gaseous SbH2(vinyl); PBE0-D3(BJ); d(Sb-H), centre to ligand: 1.713 angstrom; d(Sb-C), centre to ligand: 2.136 angstrom; central Sb atomic charge from intrinsic atomic orbitals: 0.43 e; atoms-in-molecules (AIM) charge of the central Sb atom: 1.03 e
baddeleyite-type HfO2, interstitial H atom next to La substituting for Hf, charge -1, spin 1/2, about C1 symmetry, nucleus: Hf with 7 O at 2.04 to 2.24 Å, 5.64 Å from the atom with the most spin; r2SCAN on HSE06 geometries (remark: hardly checked against measurements for such a metal; this charge is never the stable one; the orbital term is left out, and may be large; the isotropic part lacks core polarization); Hf-177 isotropic HFCC: 12.8 MHz; ¹⁷⁷Hf dipolar HFC A_dip (A∥ = A_iso + 2A_dip): -0.38 MHz